With HISS + transition-state theory with a kT/h prefactor, we obtain for a Ge dangling bond with mixed back-bonding (two Si, one Ge) near SiO2-covered relaxed Si0.5Ge0.5(001) (0.9 Å into the Si0.5Ge0.5 from interface 1, total charge 0, reaction: Ge• + H2 → Ge-H + H) (remark: one path at one site in one model; the released atom ends up bonded, not free; the same calculation in HSE06 missed its lab check) a log10 of the zero-point-energy-corrected forward reaction frequency in Hz (s⁻¹) at 125 °C of -2.6, a log10 of the zero-point-energy-corrected forward reaction frequency in Hz (s⁻¹) at 400 °C of 4.0, a log10 kr (s⁻¹, ZPE-corrected, T = 125 °C) of -0.6 and a log10 kr (s⁻¹, ZPE-corrected, T = 400 °C) of 5.1.
With HSE06 + transition-state theory with a kT/h prefactor, we obtain for a Si dangling bond (backed by two Si and one O) near the interface of La-doped HfO2/SiO2 on Si(001) (0.5 Å into the Si from interface 1, the upper (001) face of Si against SiO2, total charge 0, reaction: Si• + H2 → Si-H + H) (remark: one path at one site in one model; the released atom ends up bonded, not free; may include a change elsewhere in the stack; this method missed its lab check) a log10 of the zero-point-energy-corrected forward reaction frequency in Hz (s⁻¹) at 125 °C of 2.7 and a log10 of the zero-point-energy-corrected forward reaction frequency in Hz (s⁻¹) at 400 °C of 7.1.
Calculations on an N dangling bond (backed by three Ga) near the interface of Al2O3 on GaN(0001) (1.0 Å into the GaN from interface 2, the N face, (000-1), of GaN against Al2O3, total charge +1, reaction: among the atoms of N-H + H on an anion, a step that breaks N-H, O-H, Al-O, Al-O and Al-O and forms N-H, O-Al and O-H) with r2SCAN + transition-state theory with a kT/h prefactor (remark: one path at one site in one model; a more direct path may be much lower; more than one step, with one saddle converged; the reactants have a lower arrangement; not checked against measurements) yield a log10 of the zero-point-energy-corrected forward reaction frequency in Hz (s⁻¹) at 125 °C of 4.9 and a log10 of the zero-point-energy-corrected forward reaction frequency in Hz (s⁻¹) at 400 °C of 8.4.
With HISS + transition-state theory with a kT/h prefactor, we obtain for a N3≡Ga• dangling bond near the Si3N4/Al0.25Ga0.75N polar-face interfaces (0.6 Å into the Al0.25Ga0.75N from interface 1, the metal face, (0001), of Al0.25Ga0.75N against Si3N4, total charge 0, reaction: among the atoms of Ga• + HF, a step that breaks Al-H and N-H and forms H-H) (remark: one path at one site in one model; a more direct path may be much lower; a carrier stays in the bands, so the reacting atoms have another charge; not checked against measurements) a log10 of the zero-point-energy-corrected forward reaction frequency in Hz (s⁻¹) at 125 °C of 0.8 and a log10 of the zero-point-energy-corrected forward reaction frequency in Hz (s⁻¹) at 400 °C of 6.0.
Calculations on an O vacancy near the interface of amorphous Al2O3 on the (001) surface of bixbyite In2O3 (4.7 Å into the bixbyite In2O3 from interface 1, total charge +2, reaction: H in the O vacancy + H on a nearby anion → the vacancy + H2) with HSE06 + transition-state theory with a kT/h prefactor (remark: one path at one site in one model; the H2 is bound to the site; not checked against measurements) yield a log10 of the zero-point-energy-corrected forward reaction frequency in Hz (s⁻¹) at 125 °C of 1.7 and a log10 of the zero-point-energy-corrected forward reaction frequency in Hz (s⁻¹) at 400 °C of 6.5.
Calculations on V_O near the a-Al2O3/a-In3GaZn2O8 interface (1.7 Å into the amorphous In3GaZn2O8 from interface 2, total charge +2, reaction: H in the O vacancy + H on a nearby anion → the vacancy + H2) with HISS + transition-state theory with a kT/h prefactor (remark: one path at one site in one model; may include a change elsewhere in the stack; not checked against measurements) yield a log10 of the zero-point-energy-corrected forward reaction frequency in Hz (s⁻¹) at 125 °C of -5.9 and a log10 of the zero-point-energy-corrected forward reaction frequency in Hz (s⁻¹) at 400 °C of 2.0.
With HSE06 + transition-state theory with a kT/h prefactor, we obtain for a Si dangling bond (backed by three Si, a centre of the Pb family) near the interface of Si4O5N2 on a Si(001) substrate (0.9 Å into the Si from interface 1, total charge 0, reaction: Si-H → bare Si + H in a nearby bond) (remark: one path at one site in one model; this method missed its lab check) a log10 of the zero-point-energy-corrected forward reaction frequency in Hz (s⁻¹) at 125 °C of -18.5, a log10 of the zero-point-energy-corrected forward reaction frequency in Hz (s⁻¹) at 400 °C of -5.4, a log10 kr (s⁻¹, ZPE-corrected, T = 125 °C) of 6.6 and a log10 kr (s⁻¹, ZPE-corrected, T = 400 °C) of 9.4.
Calculations on regular Si-O bond near the a-HfO2/a-SiO2 interface (1.3 Å into the amorphous SiO2 from interface 1, total charge 0, reaction: Si-O + H2 → Si-H + H-O) with RPBE + transition-state theory with a kT/h prefactor (remark: one path at one site in one model; not checked against measurements) yield a log10 of the zero-point-energy-corrected forward reaction frequency in Hz (s⁻¹) at 125 °C of -37.2 and a log10 of the zero-point-energy-corrected forward reaction frequency in Hz (s⁻¹) at 400 °C of -16.5.
With r2SCAN+rVV10 + transition-state theory with a kT/h prefactor, we obtain for a regular Si-Si bond near the interface of SiO2 on Si(001) (model 3) (1.6 Å into the Si from interface 1, total charge 0, reaction: Si-Si + H2 → Si-H + H-Si) (remark: one path at one site in one model; the reactants have a lower arrangement; not checked against measurements) a log10 of the zero-point-energy-corrected forward reaction frequency in Hz (s⁻¹) at 125 °C of -5.8 and a log10 of the zero-point-energy-corrected forward reaction frequency in Hz (s⁻¹) at 400 °C of 2.1.
With HSE06 + transition-state theory with a kT/h prefactor, we obtain for a near-interface Si dangling-bond defect backed by one N and two C at nitrided SiO2 on 4H-SiC(11-20) (0.6 Å into the 4H-SiC from interface 1, total charge 0, reaction: Si-H + H′2 → Si-H′ + HH′) (remark: one path at one site in one model; an end point may not be fully relaxed; the path dips below its start; this method missed its lab check) a log10 of the zero-point-energy-corrected forward reaction frequency in Hz (s⁻¹) at 125 °C of -13.4 and a log10 of the zero-point-energy-corrected forward reaction frequency in Hz (s⁻¹) at 400 °C of -2.4.
Calculations on a dangling bond on an As atom back-bonded to one As, one Ga and one In, near the interface between Al2O3 and In0.5Ga0.5As(001) terminated by As (1.3 Å into the In0.5Ga0.5As from interface 1, the upper As-terminated (001) face of In0.5Ga0.5As against Al2O3, total charge 0, reaction: As-H + H2O → As-OH + H2) with r2SCAN+rVV10 + transition-state theory with a kT/h prefactor (remark: one path at one site in one model; an end point may not be fully relaxed; more than one step, with one saddle converged; not checked against measurements) yield a log10 of the zero-point-energy-corrected forward reaction frequency in Hz (s⁻¹) at 125 °C of -5.4 and a log10 of the zero-point-energy-corrected forward reaction frequency in Hz (s⁻¹) at 400 °C of 2.3.
Calculations on a near-interface N dangling bond back-bonded to two Si for Si3N4 on polar GaN faces (3.3 Å into the amorphous Si3N4 from interface 2, the N face, (000-1), of GaN against Si3N4, total charge 0, reaction: N-H → bare N + H on a nearby anion) with RPBE + transition-state theory with a kT/h prefactor (remark: one path at one site in one model; the reactants have a lower arrangement; not checked against measurements) yield a log10 of the zero-point-energy-corrected forward reaction frequency in Hz (s⁻¹) at 125 °C of -6.1 and a log10 of the zero-point-energy-corrected forward reaction frequency in Hz (s⁻¹) at 400 °C of 1.9.
Calculations on a regular Si-O bond near the interface of amorphous SiO2 on amorphous InGaZnO4 (model 2) (2.1 Å into the amorphous SiO2 from interface 1, total charge 0, reaction: Si-O + NH3 → Si-NH2 + H-O) with r2SCAN+rVV10 + transition-state theory with a kT/h prefactor (remark: one path at one site in one model; may include a change elsewhere in the stack; not checked against measurements) yield a log10 of the zero-point-energy-corrected forward reaction frequency in Hz (s⁻¹) at 125 °C of -10.5, a log10 of the zero-point-energy-corrected forward reaction frequency in Hz (s⁻¹) at 400 °C of -0.7, a log10 kr (s⁻¹, ZPE-corrected, T = 125 °C) of -2.8 and a log10 kr (s⁻¹, ZPE-corrected, T = 400 °C) of 3.9.
With r2SCAN + transition-state theory with a kT/h prefactor, we obtain for near-interface N vacancy in Si2N2O/Si(001) (1.4 Å into the amorphous Si2N2O from interface 1, total charge +1, reaction: among the atoms of the N vacancy + H2, a step that breaks N-Si, Si-Si and H-H and forms Si-H and Si-H) (remark: one path at one site in one model; a more direct path may be much lower; not checked against measurements) a log10 of the zero-point-energy-corrected forward reaction frequency in Hz (s⁻¹) at 125 °C of 1.3, a log10 of the zero-point-energy-corrected forward reaction frequency in Hz (s⁻¹) at 400 °C of 6.3, a log10 kr (s⁻¹, ZPE-corrected, T = 125 °C) of -1.2 and a log10 kr (s⁻¹, ZPE-corrected, T = 400 °C) of 4.8.
With RPBE + transition-state theory with a kT/h prefactor, we obtain for DB_Si (Ge2Si back-bond configuration) near the Si0.75Ge0.25(001)/SiO2/HfO2 interface (Si0.75Ge0.25 at the in-plane lattice constant of Si) (0.6 Å into the Si0.75Ge0.25 from interface 4, the lower (001) face of Si0.75Ge0.25 against SiO2, total charge 0, reaction: Si• + HF → Si-F + H) (remark: one path at one site in one model; a route with other bond changes is lower; the released atom ends up bonded, not free; not checked against measurements) a log10 of the zero-point-energy-corrected forward reaction frequency in Hz (s⁻¹) at 125 °C of -2.9, a log10 of the zero-point-energy-corrected forward reaction frequency in Hz (s⁻¹) at 400 °C of 3.8, a log10 kr (s⁻¹, ZPE-corrected, T = 125 °C) of -5.2 and a log10 kr (s⁻¹, ZPE-corrected, T = 400 °C) of 2.4.
Calculations on an O vacancy near the interface of amorphous SiO2 on β-Ga2O3(010) (0.8 Å into the β-Ga2O3 from interface 1, total charge +1, reaction: H in the O vacancy → the vacancy + H on a nearby anion) with HSE06 + transition-state theory with a kT/h prefactor (remark: one path at one site in one model; may include a change elsewhere in the stack; not checked against measurements) yield a log10 of the zero-point-energy-corrected forward reaction frequency in Hz (s⁻¹) at 125 °C of -8.3 and a log10 of the zero-point-energy-corrected forward reaction frequency in Hz (s⁻¹) at 400 °C of 0.6.